DFT results

Task: estimate the HSE06 result for ordered Sn0.5Ge0.25Si0.25 (I-42d) (temperature: 900).
Answer: lattice thermal conductivity along the c axis at 900 K (BTE, HSE06) 14.06 W m⁻¹ K⁻¹